Q: What does r2SCAN+U give for TiCeLiO₄ (P4/nmm)?
A: The electron effective mass m* is 1.00 m0.

Q: What does r²SCAN give for Na2Al2SnO6 (P-31m)?
A: The electron effective mass m* is 0.44 m0.

Q: What does r2SCAN+U give for CrGdO₄ (I4₁22)?
A: The electron effective mass m* is 3.80 m0.

Q: What does r²SCAN give for PdAgF₄ (C2/m)?
A: The electron effective mass m* is 2.10 m0.

Task: estimate the r2SCAN+rVV10 result for C3H6N14O2 (P-1).
Answer: electron effective mass m* 10.00 m0

Task: estimate the r²SCAN result for EuSrSi₂N₄ (I4̄).
Answer: electron effective mass m* 1.70 m0

Task: estimate the r²SCAN result for K2Li(NH2)3 (P42/m).
Answer: electron effective mass m* 0.54 m0

Q: What does r²SCAN give for NaH₅P₂O₆ (Cc)?
A: The electron effective mass m* is 1.20 m0.

Task: estimate the r2SCAN+rVV10 result for C₃H₁₅Cl₃MnNO₃P (P2₁).
Answer: electron effective mass m* 5.40 m0

Q: What does r²SCAN give for CaAlF5 (P21/c)?
A: The electron effective mass m* is 0.58 m0.

Q: What does r²SCAN give for YCeO₂Te (I4mm)?
A: The electron effective mass m* is 2.10 m0.

Task: estimate the r2SCAN+U+rVV10 result for N₂H₈MnCl₆ (I4/m).
Answer: electron effective mass m* 1.30 m0